DFT results

transition-state theory on PBEsol with r²SCAN+rVV10's prefactor gives a single ruthenium adatom on Mo(110) whose surface layer is a quarter Al (remark: not checked against measurements; the added element's arrangement is assumed) a rate constant k_hop(25 °C) per path, easiest direction of 1.2e-05 s⁻¹, a rate constant k_hop(100 °C) per path, easiest direction of 0.033 s⁻¹, a rate constant k_hop(250 °C) per path, easiest direction of 280 s⁻¹ and a rate constant k_hop(400 °C) per path, easiest direction of 42000 s⁻¹.